{"compound": "Cu2HgTiSSe3", "space_group": "#8", "method": "r²SCAN", "avg. NN distance at the Ti site (4 neighbors) [Å]": 2.389}
{"compound": "Sc2Ti2O7", "space_group": "#12", "method": "r²SCAN", "avg. NN distance at the Ti site (4 neighbors) [Å]": 1.837}
{"compound": "Sc2TiC2", "space_group": "C2/c", "method": "r²SCAN", "avg. NN distance at the Ti site (4 neighbors) [Å]": 2.119}
{"compound": "GeTiO4", "space_group": "#9", "method": "r²SCAN", "avg. NN distance at the Ti site (4 neighbors) [Å]": 1.802}
{"compound": "TiSi3Ge4", "space_group": "#6", "method": "r²SCAN", "avg. NN distance at the Ti site (4 neighbors) [Å]": 2.540}